Computed values

## NiMoTi2 [P4/mmm], constrained to the Ti2MoPd lattice
HSE06 results
density of states within about 0.2 eV of the Fermi energy: 0.604 states/eV per atom
average Fermi velocity: 4.264 10⁵ m/s
G_Hill: 18.73 GPa
Young's modulus (Voigt–Reuss–Hill average): 53.57 GPa
elastic stiffness constant C13: 64.68 GPa
elastic stiffness constant C33: 228.0 GPa

## PtPd2CoTe6 [R-3]
optB86b-vdW results
density of states within about 0.2 eV of the Fermi energy: 0.504 states/eV per atom

## HgAuTi4C2 [P-6m2]
WC results
density of states within about 0.2 eV of the Fermi energy: 0.696 states/eV per atom

## PdRhO2 delafossite, -1.6% [0001] uniaxial strain
SOGGA results
density of states within about 0.2 eV of the Fermi energy: 0.159 states/eV per atom
average Fermi velocity: 5.531 10⁵ m/s
E(ε) − E(0): 2.700 meV atom⁻¹
uniaxial tensile stress (negative in compression): -4.584 GPa

## Au3Co3Fe [Cm], -1.5% [100] uniaxial strain
r2SCAN results
density of states within about 0.2 eV of the Fermi energy: 0.536 states/eV per atom
spin polarization near the Fermi level: -51.94 %
maximum local spin moment: 3.149 Bohr magnetons
E(ε) − E(0): 0.559 meV atom⁻¹
uniaxial tensile stress (negative in compression): -0.950 GPa

## Ag5MgSr [I-4m2], (001)-plane biaxial strain: -1%
HSE06 results
density of states within about 0.2 eV of the Fermi energy: 0.377 states/eV per atom
E(ε) − E(0): 1.567 meV atom⁻¹
mean biaxial stress (tension positive): -1.094 GPa

## Mo3Mn5 [P4/mmm]
PBEsol results
density of states within about 0.2 eV of the Fermi energy: 1.329 states/eV per atom
spin polarization near the Fermi level: 47.68 %
maximum local spin moment: 1.868 Bohr magnetons

## Al2B3N3P2 [R3m]
rev-vdW-DF2 results
density of states within about 0.2 eV of the Fermi energy: 0.129 states/eV per atom